DFT results

DFT-r2SCAN gives hexagonal Ga$_{4}$SnC$_{4}$ in P6$_{3}$mc a volumetric mass density of 6.23 g/cm³, a ΔE vs. competing phases of 562 meV atom⁻¹ and an atomisation energy per atom of 4.44 eV atom⁻¹. DFT-r2SCAN gives the (1 1 0) surface plane of B3 aluminum arsenide a valence band maximum below the vacuum level of 5.61 eV. As measured, AlAs (F-43m) has an ionisation energy of 6 eV. HSE06 with spin-orbit coupling predicts that tetragonal Cu$_{2}$BeGeTe$_{4}$ in I$\bar{4}$2m has an energy gap E$_{g}$ from HSE06 with spin-orbit interaction of 0.00 eV. DFT (LDA) gives the (1 1 0) surface plane of L10 TiGa a work function of 4.29 eV. r2SCAN+rVV10 predicts that the (1 0 0) surface plane of monoclinic BaCuBr$_{3}$ in P2$_{1}$/c has a surface energy σ of 0.23 J m-2. DFT-r2SCAN gives the (1 0 5) surface plane of tetragonal CaRh$_{2}$Si$_{2}$ in I4/mmm a work function of 3.37 eV. r2SCANh predicts that Lu15GaO16Se8 in Cm has a calculated E$_{g}$ of 2.54 eV. DFT-r2SCAN gives orthorhombic ScCoAl in Cmcm an average surface energy of the equilibrium crystal shape of 1.734 J m-2, a Wulff area ratio A$_{hkl}$/A$_{total}$ for the dominant form of 25 %, a Wulff shape flatness of 1.03, a crystal elongation from the Wulff construction of 1.09, a sphericity of the Wulff shape of 0.96 and a formation energy ΔE$_{f}$ for a 5 nm crystallite of -0.245 eV atom⁻¹. HSE06, as a correction to r2SCAN+rVV10 predicts that the (0 1 0) surface plane of monoclinic Mg$_{2}$HgTe$_{3}$ in Cc has a HSE06 ionization potential of 6.04 eV and a HSE06 electron affinity of the most stable surface of 3.80 eV. DFT-r2SCAN predicts that orthorhombic Sc$_{4}$MgAg$_{3}$ in Pmmm has a net spin moment of 0.00 Bohr magnetons per atom. DFT-r2SCAN predicts that triclinic Sm$_{4}$PdO$_{7}$ in P$\bar{1}$ has a volumetric mass density of 7.89 g/cm³ and a ΔE vs. competing phases of 7 meV atom⁻¹. r2SCANh gives triclinic ZrTe$_{8}$Se$_{7}$O$_{32}$ in P1 (NM calculation) a calculated E$_{g}$ of 4.16 eV. RPBE gives the (0001) surface of AlZr3N2 in P63/mmc (slab: large) a RPBE adsorption energy of CO of -3.038 eV. r2SCAN+rVV10 gives orthorhombic KGaGeSe$_{4}$ in Pnnm a mean atomic volume of 29.0 Å³/atom. r2SCAN+U with independent particles and HSE06's gap, where absorption reaches 1 per μm predicts that monoclinic Gd$_{2}$MoO$_{6}$ (gap: HSE06, wavelength: 589, thickness: 500) (remark: 0.45 eV above the gap) has an optical absorption edge taken at α = 1 μm⁻¹ of 3.90 eV. r2SCAN+rVV10 predicts that cubic LiCu$_{2}$ in Fd$\bar{3}$m has a heat of formation of -0.01 eV atom⁻¹. rev-vdW-DF2 predicts that tetragonal TbAgTe$_{2}$ in P$\bar{4}$2$_{1}$m (remark: 4f moments left out) has a net spin moment of 0.00 Bohr magnetons per atom. DFT-HSE06 gives tetragonal ZnAl$_{2}$Te$_{4}$ (zinc aluminum telluride) in I$\bar{4}$ a net spin moment of 0.00 Bohr magnetons per atom. DFT-r2SCAN predicts that hexagonal SmAuIn in P$\bar{6}$2m has a B$_{0}$ of 90 GPa. DFT-PBEsol predicts that triclinic Y$_{15}$Ag$_{16}$SbSe$_{32}$ in P1 has a mean atomic volume of 23.7 Å³/atom. r2SCAN+rVV10 gives orthorhombic BaRhSb$_{2}$ in Cmcm a specific surface energy of the easiest face in its most favourable termination of 0.65 J m-2. a learned potential, on slabs that it relaxed and DFT didn't gives rhombohedral Gd$_{3}$InO$_{6}$ in R$\bar{3}$ a mean surface energy γ of the equilibrium morphology (slabs relaxed by ML force field, not by DFT) of 1.41 J m-2, a surface area share of the dominant form in the equilibrium morphology (slabs relaxed by ML potential, not DFT) of 29 %, a Wulff shape flatness (MLIP-relaxed slabs, no DFT relaxation) of 1.04, an equilibrium morphology elongation (slabs optimised with an ML potential, not with DFT) of 1 and a Wulff particle sphericity Ψ (surface slabs relaxed by a machine-learning force field, not DFT) of 0.945. r2SCAN+rVV10 gives the (1 1 0) surface plane of orthorhombic AgTaWO$_{6}$ in Ima2 (remark: a learned potential puts a cut that couldn't be used 0.76 J/m² lower; the crystal distorts in a learned potential) a depth of the valence band maximum below the vacuum level in semilocal DFT of 4.57 eV and an electron affinity (semilocal DFT) of 2.03 eV. DFT-r2SCAN gives the (10$\bar{1}$7) surface plane of rhombohedral Ti$_{2}$TaMo$_{2}$ in R$\bar{3}$m a surface energy σ of 2.68 J m-2.